Formula; Case; Method; Remark; log10 of an upper limit on the rate constant (cm³ molecule⁻¹ s⁻¹) at 100 °C in the high-pressure limit; log10 of an upper limit on the rate constant (cm³ molecule⁻¹ s⁻¹) at 200 °C in the high-pressure limit; log10 of an upper limit on the rate constant (cm³ molecule⁻¹ s⁻¹) at 300 °C in the high-pressure limit; log10 of an upper limit on the rate constant (cm³ molecule⁻¹ s⁻¹) at 400 °C in the high-pressure limit
gas-phase ligand-exchange reaction HfF₄ + SiH₃N(CH₃)₂ → Hf(N(CH₃)₂)F₃ + SiH₃F; -; collision-limit rate theory on CCSD(T)//ωB97X-D3(BJ); "not checked against measurements; no saddle was found, and the real rate may be far lower; a second search found a slower path, over a saddle"; -11.7; -11.2; -10.9; -10.7
the gas-phase ligand exchange TaF5 + BH3 → TaHF4 + BH2F; -; collision-limit rate theory on PBE0-D3(BJ)//ωB97X-D3(BJ); "not checked against measurements; no saddle was found, and the real rate may be far lower"; -10.7; -10.2; -9.8; -9.6
gas-phase ligand-exchange reaction MoO₂I₂ + AlH₃ → MoH(O)₂I + AlH₂I; -; collision theory for hard spheres 5 Å across; "not checked against measurements; no saddle was found, and the real rate may be far lower; one step's saddle wasn't found in DFT; the pair may be trapped as a complex"; -9.4; -9.3; -9.3; -9.3
oxidative addition reaction Rh(Me-amd)(CO)(g) + HCl(g) → RhH(Me-amd)Cl(CO)(g); Me-amd: N,N'-dimethylacetamidinate; collision theory for hard spheres 5 Å across; "not checked against measurements; no saddle was found, and the real rate may be far lower; may be far slower at low pressure"; -9.4; -9.4; -9.3; -9.3
gas-phase ligand-exchange reaction ScBr₃ + Al(CH₃)₂Cl → ScBr₂Cl + Al(CH₃)₂Br; -; collision-limit rate theory on PW6B95-D3(BJ)//ωB97X-D3(BJ); "not checked against measurements; no saddle was found, and the real rate may be far lower; the pair may be trapped as a complex"; -9.8; -9.7; -9.7; -9.6
gas-phase ligand-exchange reaction ScBr₃ + BH₃ → ScHBr₂ + BH₂Br; -; collision-limit rate theory on PBE0-D3(BJ)//ωB97X-D3(BJ); "not checked against measurements; no saddle was found, and the real rate may be far lower; the pair may be trapped as a complex"; -26.2; -22.3; -19.6; -17.8
gas-phase ligand-exchange reaction CoCl₂ + Al(CH₃)₃ → Co(CH₃)Cl + Al(CH₃)₂Cl; -; collision-limit rate theory on ωB97M-V//ωB97X-D3(BJ); "not checked against measurements; no saddle was found, and the real rate may be far lower; the pair may be trapped as a complex"; -9.5; -9.5; -9.4; -9.4
gas-phase ligand-exchange reaction ZrCl₄ + Al(C₂H₅)₃ → Zr(C₂H₅)Cl₃ + Al(C₂H₅)₂Cl; -; collision-limit rate theory on r2SCAN-D4//ωB97X-D3(BJ); "not checked against measurements; no saddle was found, and the real rate may be far lower"; -9.7; -9.6; -9.6; -9.5
gas-phase ligand exchange AlH(CH3)2 + AlH(CH3)2 → AlH2(CH3) + Al(CH3)3; -; collision-limit rate theory on CCSD(T)//ωB97X-D3(BJ); "not checked against measurements; no saddle was found, and the real rate may be far lower; the pair may be trapped as a complex"; -10.2; -10.1; -10.1; -10.0
gas-phase conversion of AlCl₃ to Al(CH₃O)Cl₂ via protonolysis by CH₃OH with release of HCl; -; collision-limit rate theory on ωB97M-V//ωB97X-D3(BJ); "this method missed its lab check on rates; no saddle was found, and the real rate may be far lower; the pair may be trapped as a complex"; -11.5; -11.1; -10.8; -10.6
the gas-phase protolysis ScCl3 + CH3CH(CH3)OH → Sc(CH3CH(CH3)O)Cl2 + HCl; -; collision-limit rate theory on PW6B95-D3(BJ)//ωB97X-D3(BJ); "the same calculation in ωB97M-V missed its lab check on rates; no saddle was found, and the real rate may be far lower; the pair may be trapped as a complex"; -11.5; -11.3; -11.1; -11.0
gas-phase ligand-exchange reaction ScCl₃ + Al(CH₃)₃ → Sc(CH₃)Cl₂ + Al(CH₃)₂Cl; -; collision-limit rate theory on PBE0-D3(BJ)//ωB97X-D3(BJ); "not checked against measurements; no saddle was found, and the real rate may be far lower; the pair may be trapped as a complex"; -14.3; -13.0; -12.1; -11.4